Simulation summary

Cu2V2O7 (Pnma); r2SCAN+U; theoretical direct gap Eg^dir: 2.19 eV